Calculated properties

crystal  symmetry  method  states at the Fermi level [per eV per atom]
Cs6Rb2Au2O  C2/m  r²SCAN  0.51
LiLuCu2As2  P-3m1  r²SCAN  0.044
Mg2NiPd  P4/mmm  r²SCAN  0.29
HfPd2Au2  C2/m  r²SCAN  0.43
dinickel germanide  P-1  r²SCAN  0.37
ThPd2Si2  I4/mmm  r²SCAN  0.42
Nb2Rh9Zn  P4/mmm  r²SCAN  0.69
Sc3P2Se  I4/mmm  r²SCAN  0.27
Pd4GaAs  Pnma  r²SCAN  0.22
Cu14ZnAl  Amm2  r²SCAN  0.31
La3Ni2Rh2Ge4  Immm  r²SCAN  0.55
TiAuB  Cmcm  r²SCAN  0.36
Ni8Pd2Cu  P-1  r²SCAN  1.06
Tl5AsSe  P2_1/m  r2SCAN+rVV10  0.18
InTi3Se6  R-3  r2SCAN+rVV10  0.42
Ba3YBi2O9  P-3m1  r²SCAN  0.13
Fe5NiRh6  Cmmm  r²SCAN  0.54
CaPd3As2  C2/m  r²SCAN  0.40
Ti12SnSb3  Pmmm  r²SCAN  0.86
LiNiU2S5  Cmc2_1  r²SCAN  0.40
Zr3Co8Cu  R3m  r²SCAN  0.97
Co2Rh2IrPt2  C2/m  r²SCAN  1.08
ZrTa5  Cmmm  r²SCAN  1.46
U2N2Se  P-3m1  r²SCAN  0.78